Computed values

At the r2SCAN level, substitutional As on the Mg site in periclase (magnesium oxide) (in the q = +3 charge state) shows an As displacement from the ideal lattice site of 0.00 Å.
According to r2SCAN, substitutional As on the Ge site in rutile germanium dioxide (P4<sub>2</sub>/mnm) (in the q = +1 charge state) has an As displacement from the ideal lattice site of 0.00 Å.